First-principles data

* zinc on the aluminum site near the interface of a-Al2O3 on a-In3GaZn2O8, z = 5.2 Å into a-Al2O3 (z = 0 at interface 1), bonding neighbors: 5 O: r2SCAN (remark: one site in one model; the glass itself may hold the carrier; the same calculation in HSE06 missed its lab check) transition level above valence band of amorphous In3GaZn2O8 (0/-1) 0.21 eV
* the reaction RhCl(CO)2* → RhCl(CO)* + CO* on Rh(211) precovered with 7.5 CH3 per nm², 1.07 nm² cell: harmonic transition-state theory on RPBE//rev-vdW-DF2 (remark: the layer rearranges into a higher form than its reference, and a lower one may exist; may be too fast, as any rise to the separated fragments isn't counted) log10 of the reaction probability per collision from the gas (300 °C, if the layer doesn't block it) -19.8
* gallium nitride (GaN), Mg_{Ga}-Mn_{Ga} pair, charge 0, spin 3/2, about Cs symmetry, nucleus: Ga with 4 N at 1.90 to 2.01 Å, 3.23 Å from the atom with the most spin, mean of 2 alike: PBEsol on HSE06 geometries (remark: the isotropic part lacks core polarization) isotropic ⁶⁹Ga hyperfine coupling a 30.6 MHz, axial ⁶⁹Ga hyperfine coupling b (A∥ = a + 2b) 1.87 MHz
* bare rutile SnO2(110), ordered monolayer of the amine C18H39N (R-NH2 → RNH2*, R = octadecyl), 4.66 molecules per nm², 2 per cell: rev-vdW-DF2 (remark: this kind of calculation missed its lab check; sensitive to the slab's thickness; such tilts were far too large; not every molecule is bonded to the surface) mean tilt of the tails from the surface normal 39.5 degrees
* cubic yttrium oxide, point defect Hf_{Y}, Y site with O coordination number 6 and average bond distance 2.28 Å, supercell moment 1 μB for charge 0, 0 μB for charge -1, metastable atomic arrangement for charge -1: r2SCAN (remark: one charge would lose its carrier to a band) mass-weighted displacement ΔQ between the charge states (0/-1) 1.92 amu^½ Å, largest displacement of an atom between the charge states (0/-1) 0.10 Å
* α-alumina (R-3c), point defect Ta_{i}, total magnetic moment 0 μB for q = +3 and 1 μB for q = +2, metastable configuration at q = +2: DD-r²SCAN (remark: one charge is never the lowest (negative U); it has rearranged away from the named sites; from an extrapolated curve; such barriers missed their lab check, and real ones can be far lower) classical capture barrier from the configuration-coordinate curves (electron capture at charge +3) 1.44 eV
* free-standing ZrO2 slab (parent phase: polar orthorhombic Pca21, orientation: (001), cation layers: 8), polar c axis, bare surfaces, positive and negative faces defined by the polarization before relaxation: r²SCAN+rVV10 (remark: not checked against measurements; the film left that phase as it relaxed, and what it became depends on the search) mean bond length of O bound to 4 cations (at the polarization's negative face) 2.25 Å, mean Bader charge of O bound to 4 cations (at the polarization's negative face) -1.38 e
* amorphous multicomponent oxide with In, Ga and Zn cations in a mole ratio of 3:2:1, O atom (bonded to 2 In and 1 Ga; 3.08 Å from the defect) at an O vacancy holding one H (charge -1; as H on metal; the missing O was bonded to 4 In; nearest metals In at 1.9 Å, In at 2.1 Å, In at 2.4 Å, In at 2.9 Å and Ga at 3.5 Å): LAK on r²SCAN geometries (remark: such values missed their lab check; a learned potential made the glass; it may ionize in a larger cell; metals trap two of the electrons, and in HSE06 such forms are almost never as stable as charge +1) quadrupole coupling C_Q of ¹⁷O 4.53 MHz
* hydroxylated wurtzite ZnO(10-10) bearing terminal OH, bridging OH and H2O at 3.0, 3.0 and 3.0 per nm² respectively, surface O atom (bonded to 3 Zn, and to Mg of the adsorbate; 1.4 Å below the adsorbate-free surface's top heavy atom) beside the adsorbed product of the step O-H* + MgCp2 → O-Mg(C5H5)* + CpH, adsorbed at a surface density of 0.75 × 10¹⁴ per cm²: r²SCAN on r²SCAN+rVV10 geometries (remark: the product may have lower forms) Bader charge of O (ground state) -1.33 e, Bader charge of O (with the core hole, counting its charge) -0.83 e
* LiF(100), ligand transfer F* + SiH2Cl2 → Cl* + SiH2FCl, which hands Cl to a top Li atom (originally bonded to 5 F), 1.18 nm² cell: transition-state theory on RPBE//r²SCAN+rVV10 (remark: r2SCAN+rVV10 missed its lab check on barriers; a higher saddle may lie on the way; a lower path may exist; the saddle may be that of another motion) log10 of the rate of crossing the barrier in s⁻¹ (from the gas at 1 Torr, per free site, 150 °C) -14.9, log10 of the rate of crossing the barrier in s⁻¹ (from the gas at 1 Torr, per free site, 250 °C) -11.8, log10 of the rate of crossing the barrier in s⁻¹ (from the gas at 1 Torr, per free site, 350 °C) -9.7
* amorphous In-Ga-O with In:Ga = 2:1, O atom (bonded to 3 In and 1 Ga; 3.49 Å from the defect) at an O vacancy holding two H (charge +2; as one H on metal and a hydroxyl; the missing O was bonded to 1 In and 2 Ga; nearest metals Ga at 2.0 Å, Ga at 2.1 Å, In at 2.4 Å, In at 3.0 Å and Ga at 3.7 Å): HSE06 on r²SCAN geometries (remark: such values missed their lab check; a learned potential made the glass) quadrupole coupling C_Q of ¹⁷O 2.47 MHz
* oxygen vacancy in amorphous indium–germanium oxide (In:Ge atomic ratio 5:1), averaged over sites, Fermi level at EC, chemical potential from ½O2: HISS (remark: a learned potential made the glass; not checked against measurements) formation energy (charge +2) 3.34 eV
* h-BN (P63/mmc), Al on B's site next to N on B's site, at the measured lattice, charge -1, spin 1/2, about C1 symmetry, nucleus: N with 3 B at 1.43 to 1.48 Å, 1.48 Å from the atom with the most spin, the lower in isotropic coupling's size of 2 such: r²SCAN on HSE06 geometries (remark: this charge is never the stable one; a lower, rearranged state exists; in a test radical the isotropic part was over 25% off the all-electron value) isotropic ¹⁴N hyperfine coupling a 12.2 MHz, axial ¹⁴N hyperfine coupling b (A∥ = a + 2b) 2.20 MHz
* amorphous multicomponent oxide with In, Ga and Zn cations in a mole ratio of 1:3:2, In atom (bonded to 5 O; 3.25 Å from the defect) at an O vacancy (charge +2; the missing O was bonded to 2 Ga and 1 Zn; nearest metals Ga at 2.0 Å, Zn at 2.2 Å, Ga at 2.2 Å, Ga at 2.9 Å and Ga at 2.9 Å): r2SCAN (remark: such values missed their lab check, which had only other elements; a learned potential made the glass) quadrupole coupling C_Q of ¹¹⁵In -360 MHz, field-gradient asymmetry η 0.37
* single O2 molecule + free-standing monolayer 1H-MoS2 with two V_S, one per face, at minimum separation: r²SCAN+rVV10 (remark: r2SCAN+rVV10 missed its lab check on the few such cases measured; the molecule can also react with the sheet) adsorption energy (in its physisorption well, negative if bound) -0.166 eV
* reaction SiH3CH3* → CH3* + SiH3* on Si-terminated CoSi2(111) precovered with 5.4 CH3 per nm², periodic surface cell of 1.12 square nanometres: optB88-vdW//rev-vdW-DF2 (remark: not checked against measurements; the surface itself rearranges; the layer rearranges into a lower form than its reference) reaction energy (each species adsorbed separately) -0.75 eV